[vdW-DF-cx] perovskite YTiO3 [Pnma]: spin contribution to the Ti magnetic moment = 0.62 μB [observed: ordered moment 0.77 μB (powder, for Ti, low temperature, neutron diffraction)]